formula & space group & case & method & remark & result \\
\hline
orthorhombic Ir2CaB2 & Fddd, orthorhombic & - & r²SCAN+SOC & - & enthalpy of formation -0.8 eV atom⁻¹ \\
rhombohedral TaBiBa2O6 & - & W substituting for Ba (WBa), substituted fraction x = 1/6 & DFT (PBEsol) & - & M_tot per cell 2 μ_B; maximum local spin moment 0.887 μ_B \\
trigonal Al2Pd4Mg3 & P-3m1, trigonal & - & OFR2 & doubtful: it includes the strain energy of another functional's geometry & enthalpy of formation -0.7 eV atom⁻¹ \\
monoclinic AlCuPt4Co2 & Cm, monoclinic & - & DFT (r2SCAN) & - & enthalpy of formation -0.3 eV atom⁻¹ \\
Au4Li2Pd & Immm & - & DFT (LDA) & doubtful: it includes the strain energy of another functional's geometry & E_mix (ref. Au4Li3 and Au4Pd3, both Immm) -17.60 meV/atom \\
L12 ZnCu3 & - & (111) surface plane, 4.2 Å thick & LDA (VWN) & doubtful: the k-mesh, or the interpolation on it, may be too coarse & density of states N(E) averaged over approximately EF ± 0.2 eV 0.382 states/eV per atom \\
monoclinic ZnMnSr2O2S2 & Cm, monoclinic & neutral Zn monovacancy (VZn), 32-atom supercell & AK13 & doubtful & computed maximum gap around the Fermi energy 0.928 eV \\
AuCu5Sn5Bi & P1 & neutral Cu vacancy (site 3 of 5), 24-atom cell & rev-vdW-DF2 & - & density of states N(E) averaged over approximately EF ± 0.4 eV 0.393 states/eV per atom \\
tetragonal FeYC & P42/mmc, tetragonal & neutral Y monovacancy (VY), 24-atom supercell & hybrid DFT (HSE06) & - & density of states N(E) averaged over approximately EF ± 0.4 eV 0.332 states/eV per atom; spin polarization around the Fermi energy -10.44 %; M_tot per cell 20.57 μ_B; maximum local spin moment 2.907 μ_B \\
AsP & - & Si substituting for As in a sheet, 1 in 24 & DFT (r2SCAN) & - & work function 5.1 eV \\
monoclinic Tl2Ag2USe4 & C2/m, monoclinic & (010) surface plane, 6.3 Å thick & BEEF-vdW & - & maximum local spin moment 1.194 μ_B \\
rhombohedral CrRbSe2 & R3m, rhombohedral & (11-20) surface plane, 7.6 Å thick & SCAN+rVV10 & - & E_vac − E_VBM 3.6 eV \\
tetragonal AuCo2Hf2 & P4/mbm, tetragonal & (101) surface plane, 10.2 Å thick & HISS & - & work function 3.7 eV \\
monoclinic Mo2WNbC2 & P21, monoclinic & neutral interstitial H atom (H_i), 24-atom supercell & vdW-DF-C09 & - & density of states N(E) averaged over approximately EF ± 0.4 eV 0.488 states/eV per atom \\
tetragonal GaNi2Ti & P4/mmm, tetragonal & neutral Ga antisite on the Ni site (GaNi), 32-atom supercell & DFT (PBEsol) & - & density of states N(E) averaged over approximately EF ± 0.4 eV 0.722 states/eV per atom \\
LaYCo2 & Amm2 & neutral Co interstitial, 28-atom cell & optPBE-vdW & - & density of states N(E) averaged over approximately EF ± 0.4 eV 1.152 states/eV per atom; spin polarization around the Fermi energy -8.20 %; M_tot per cell 1.729 μ_B; maximum local spin moment 0.473 μ_B \\
rhombohedral ZnRh4Zr2Sc & R-3m, rhombohedral & - & hybrid DFT (HSE06) & doubtful: it includes the strain energy of another functional's geometry & enthalpy of formation -1.1 eV atom⁻¹ \\
tetragonal Si2C (disilicon carbide) & I41/amd, tetragonal & Ge substituting for C (GeC), substituted fraction x = 1/10 & hybrid DFT (HSE06) & - & ΔE_sub 0.5 eV \\
trigonal Al6Cu3Ru & P3m1, trigonal & neutral Cu monovacancy (VCu) (site 3 of 3), 30-atom supercell, elemental reference states & DFT (r2SCAN) & - & E_form 1.5 eV \\
monoclinic W3TaS4Se4 & Cm, monoclinic & Sb substituting for Se (SbSe) (site 1 of 4), dopant: Sb, 25% & MS2 & - & density of states N(E) averaged over approximately EF ± 0.4 eV 0.239 states/eV per atom \\
hexagonal Li2S (lithium sulphide) & P63/mmc, hexagonal & (11-20) surface plane, 7.8 Å thick & DFT (PBEsol) & - & surface formation energy 0.5 J/m2 \\
CoCu2Al3 & P3m1 & neutral C interstitial, 54-atom cell & r²SCAN+rVV10 & - & density of states N(E) averaged over approximately EF ± 0.4 eV 0.392 states/eV per atom; spin polarization around the Fermi energy -17.69 %; M_tot per cell 7.451 μ_B; maximum local spin moment 1.093 μ_B \\
tetragonal Hf4CN3 & P4/mmm, tetragonal & - & SevenNet-0 (machine-learned potential) & - & bulk elastic modulus 249 GPa \\
cubic In7Pd3 & Im-3m, cubic & As substituting for Pd (AsPd), substituted fraction x = 1/12 & DFT (r2SCAN) & - & cell parameter a 9.558 Å; avg. dopant–NN distance (9 neighbors) 3.017 Å; relative variation of the volume per atom 1.849 % \\